First-principles data

IrKTe2 (R-3m, No. 166); r2SCAN+rVV10; volume 27.7 Å³/atom
SrIr3Te6 (P-31m); DFT (r2SCAN); magnetic moment 0.00 μB/atom
In3La3Pt2Ru (Pnma, No. 62); DFT (r2SCAN); formation energy -0.88 eV/atom
Mo3O8 (P2_1, No. 4); r2SCAN+U; bulk modulus 96 GPa
S2Sb (C2/m, No. 12); r2SCAN+D4; volume 24.1 Å³/atom
AgHf4Hg (P4/mmm, No. 123); r2SCAN+rVV10; shear modulus 55 GPa; Young's modulus 145 GPa
LaMgGe (P4/nmm), (001) surface; DFT (r2SCAN); work function 2.67 eV
YFe2O5 (P21/c); r2SCAN+U; density 5.18 g/cm³; energy above competing phases 30 meV/atom
Mg2AlO2(BO3) (Pbam); r2SCAN+rVV10; magnetic moment 0.00 μB/atom
C27HfV26 (Fm-3m, No. 225); DFT (r2SCAN); magnetic moment 0.00 μB/atom
AsMo5ReTe7 (P1, No. 1); DFT (r2SCAN); volume 25.9 Å³/atom
C54 Al2Ru (0 1 1); DFT (r2SCAN); surface energy 2.21 J/m2
Al4Be2Ga2O11 (C2/c, No. 15); hybrid DFT (HSE06); bulk modulus in HSE06 196 GPa; shear modulus in HSE06 123 GPa; Young's modulus in HSE06 305 GPa
Na2CuSbSe4 (I-4); hybrid DFT (HSE06); calculated band gap 1.53 eV
orthorhombic InLaO3, H interstitial; DFT (r2SCAN) (remark: may include the filling of a band); binding energy of one added H atom -2.08 eV
BaLu2Hf4S12 (P-3); r2SCAN+rVV10; calculated least direct gap 2.44 eV
B8Cd4PbZr5 (0001) (P-6m2, No. 187); DFT (r2SCAN); work function 3.80 eV
AlInSe3 (P6_1, No. 169); r2SCAN+rVV10; flatness of the equilibrium shape 1
Al2Ge5O13 (C2/c); G0W0 with spin-orbit coupling; calculated band gap 5.75 eV
rock-salt CaS (1 0 0); r2SCAN+rVV10; surface energy 0.63 J/m2
Ti3TaC4 (I4/mmm); RPBE; adsorption energy of H by RPBE -0.18 eV
GeNi4O28Re4Te2Ti (P312, No. 149); DFT (r2SCAN); density 5.78 g/cm³; energy above competing phases 31 meV/atom; cohesive energy 5.15 eV/atom
Zr3Fe5Al (P63/mcm); DFT (r2SCAN); formation energy -0.27 eV/atom
LiC6H4O3N·H2O (P2_1/c, No. 14); r2SCAN+D4; shear modulus 9 GPa; Young's modulus 23 GPa
InTa7Te2 (P4/mmm, No. 123); r2SCAN+rVV10; magnetic moment 0.00 μB/atom
Hf2MnPb2 (I4/mmm, No. 139); DFT (r2SCAN); density 11.53 g/cm³; energy above competing phases 157 meV/atom; cohesive energy 4.29 eV/atom; states at Fermi level 0.66 per eV per atom
LiCuZnSiS4 (I-4), (112) surface; DFT (r2SCAN); surface energy 0.59 J/m2
O11Zr27 (P321, No. 150); DFT (r2SCAN); formation energy -1.67 eV/atom
Sc5Hf2Cd2B12 (P-3m1); DFT (r2SCAN); volume 11.7 Å³/atom
YNi3Ga9 (R32), (10-10) surface, slab: large; learned potential, on a structure that it relaxed and DFT didn't; adsorption energy of H by a learned potential, on a structure that it relaxed and DFT didn't -0.28 eV; adsorption energy of S by a learned potential, on a structure that it relaxed and DFT didn't -1.88 eV; adsorption energy of H less that of S by a learned potential, on a structure that it relaxed and DFT didn't 1.61 eV
Cu2S4TaTl (Ama2, No. 40); DFT (r2SCAN); magnetic moment 0.00 μB/atom
Al8As7BiS8Zn8 (0 1 0) (Cm, No. 8); DFT (r2SCAN); surface energy 0.76 J/m2